Calculations on the reaction O-H* + O-SiH2(NEt2)* → (O)2SiH2* + HNEt2 (later ligand exchange; following O-H* + SiH2(NEt2)2 → O-SiH2(NEt2)* + HNEt2; the grafted Si is bonded to one O of the surface) on Si(100)-(2×1) fully terminated by H–Si–Si–OH dimers, all oriented the same way along the row (1.18 nm² cell) with r2SCAN+rVV10 yield a TS bond length of the new H-N bond of 1.05 Å, a TS bond length of the new Si-O bond of 2.40 Å, a TS bond length of the scissile O-H bond of 1.63 Å and a TS bond length of the scissile Si-N bond of 1.88 Å.

Calculations on the reaction O-Ta(NMe2)4* + H2O → O-Ta(NMe2)3(OH)* + HNMe2 (co-reactant's ligand exchange; following O-H* + Ta(NMe2)5 → O-Ta(NMe2)4* + HNMe2; the grafted Ta is bonded to one O of the surface) on hydroxylated hexagonal La2O3(0001) surface with 10.0 OH/nm² (1.20 nm² cell) with r2SCAN+rVV10 yield a d(H–N) at the TS (bond formed) of 1.35 Å, a d(Ta–O) at the TS (bond formed) of 2.34 Å, a TS bond length of the O–H bond that is cleaved of 1.17 Å, a TS bond length of the Ta–N bond that is cleaved of 2.29 Å and a lower bound on the imaginary mode frequency at the first-order saddle point of 788 cm-1.

With r2SCAN+rVV10, we obtain for the reaction NH3 → NH2* + H* (dissociative adsorption) on bare W(110) surface (1.13 nm² cell) a TS bond length of the H–N bond that is cleaved of 1.31 Å and a lower bound on the imaginary mode frequency at the first-order saddle point of 1300 cm-1.

With r2SCAN+rVV10, we obtain for the reaction NMe2* + H* → HNMe2 (ligand's removal by adsorbed hydrogen; following HNMe2 → NMe2* + H*) on bare Cu(111) surface (0.88 nm² cell) a d(H–N) at the TS (bond formed) of 1.77 Å, a length of the shortest of 3 scissile H–Cu bonds in the TS geometry of 1.73 Å, a length of the longest of 3 scissile H–Cu bonds in the TS geometry of 3.48 Å, a transition-state interatomic distance of the N–Cu bond broken in the reaction, smaller of two values of 1.96 Å, a R(N-Cu) in the transition-state geometry, longer of the two bonds broken of 2.81 Å and a lower bound on the imaginary mode frequency at the first-order saddle point of 993 cm-1.